Simulation summary

GGA-PBE run on B1 yttrium arsenide, neutral interstitial Y, 32-atom supercell, Y-rich conditions (remark: doubtful: it includes the strain energy of another functional's geometry) finished: formation energy = 4.59 eV
GGA-PBE run on L12 TaCo3, (111) slab, 8.4 Å thick finished: mean distance to the closest neighbouring atom = 2.507 Å, slab thickness between the outermost nuclei = 6.185 Å, minimum nearest-neighbour distance = 2.503 Å
GGA-PBE run on MnFe2Co [Imm2, no. 44], (010) slab, 8.1 Å thick finished: vacuum work function = 4.72 eV
r²SCAN run on CeNiAs [P63/mmc, no. 194] (remark: doubtful: it includes the strain energy of another functional's geometry) finished: formation energy from the elements = -1.12 eV atom⁻¹